Computed values

crystal, system, theory, remark, result
baddeleyite-type HfO2, "B interstitial, net spin 1 μB at charge -2 and 0 μB at charge -3, in a metastable form at charge -3", HISS + one-dimensional multiphonon theory with HSE06 coupling, "one charge is never the lowest (negative U); such values missed their lab check badly, and real capture can be far faster", direct multiphonon capture cross-section at 300 K (electron capture at charge -2) 7.2e-19 cm²
4H-SiC, "substitutional W impurity at the Si site, on the quasi-cubic site of Si, net spin 1 μB at charge +1 and 2 μB at charge 0", DD-r2SCAN + one-dimensional multiphonon theory with HSE06 coupling, "from an extrapolated curve; other routes probably dominate; such values missed their lab check badly, and real capture can be far faster", direct multiphonon capture cross-section at 300 K (hole capture at charge 0) 3.9e-24 cm²
GaN, "substitutional Si impurity at the Ga site complexed with a N monovacancy, net spin 1 μB at charge +1 and 0 μB at charge 0", r2SCAN + one-dimensional multiphonon theory with HSE06 coupling, "a lower electronic state was found; the pair isn't bound at some charges; other routes probably dominate; such values missed their lab check badly, and real capture can be far faster", direct multiphonon capture cross-section at 300 K (electron capture at charge +1) 2.7e-19 cm²